First-principles data

tetragonal germanous oxide (GeO) (I4/m, #87) by rVV10 (remark: without LO-TO splitting) => highest Γ-point phonon frequency 558 1/cm
orthorhombic RuGa$_2$ (Fddd, #70), under biaxial strain of +2.25% in the (001) plane by MACE-MPA-0 (machine-learned potential) => volume 14.9 A^3/atom
CaAlGaTe4 (Ama2) by DFT (PBEsol) (remark: doubtful) => static k value 15.4
rhombohedral LiAuH$_2$ (R$\bar{3}$m, #166), -3% strain along [11$\bar{2}$0], no Poisson relaxation by r2SCAN meta-GGA (remark: without LO-TO splitting) => highest Γ-point phonon frequency 2054 1/cm
monoclinic disilver carbonate, under biaxial strain of +1.5% in the (010) plane by DFT (PBEsol) (remark: without LO-TO splitting) => highest Γ-point phonon frequency 1497 1/cm
orthorhombic RuCu$_3$Al$_2$ (Cmmm, #65) by DFT (PBEsol) => theoretical VBM–CBM gap 0.00 eV
orthorhombic potassium metaniobate, +2.25% shear deformation between [001] and [100] by DFT (PBEsol) => theoretical VBM–CBM gap 2.04 eV
cubic ScZrW$_4$ (F$\bar{4}$3m, #216), -2.25% biaxial (111) strain at constant perpendicular cell length by HSE06 hybrid DFT => lowest zone-centre optic mode frequency (negative when imaginary) 140.2 1/cm
Al2PSb (P3m1), -3% uniaxial strain along [11-20] by DFT (PBEsol) => total energy per atom referenced to zero strain 7.016 meV/atom, uniaxial stress (+ tensile, − compressive) -3.074 GPa
tetragonal barium metatantalate (BaTa$_2$O$_6$) (P4/mmm, #123) by HSE06 hybrid DFT => theoretical VBM–CBM gap 3.67 eV [measured: BaTa2O6 (orthorhombic): band gap 4.1 eV]
Mo2CuB2 (Immm) by MACE-MPA-0 (machine-learned potential) => isotropic shear modulus μ (Hill approximation) 151.0 GPa, VRH-averaged elastic modulus E 387.8 GPa, VRH Poisson's ratio 0.284, v$_L$ (polycrystal) 7.602 km s⁻¹, polycrystalline transverse sound velocity 4.172 km s⁻¹, θ$_D$ from elastic constants 630.2 K
cubic CaCu$_4$Cd (F$\bar{4}$3m, #216) by HSE06 hybrid DFT => density of electronic states g(E) within roughly 0.2 eV on either side of the Fermi level 0.425 states/eV per atom, isotropic shear modulus μ (Hill approximation) 31.04 GPa, VRH-averaged elastic modulus E 81.94 GPa, C$_{11}$ 111.9 GPa, C$_{12}$ 57.77 GPa, C$_{44}$ 34.02 GPa